Calculated properties

crystal, system, method, remark, ω_max(Γ) [1/cm]
C, "sheet, +1% uniaxial strain in its plane, at right angles to a shortest lattice vector", AIREBO (force field), without LO-TO splitting, 1788